We ran r2SCAN+D3(BJ) on a two-dimensional structure of Hf$_2$VS$_4$Te$_2$ (C2/m) (2-layer) and found that its DOS spin polarization near E$_F$ is 66.23 % and its largest local magnetic moment (spin contribution) is 1.571 Bohr magnetons.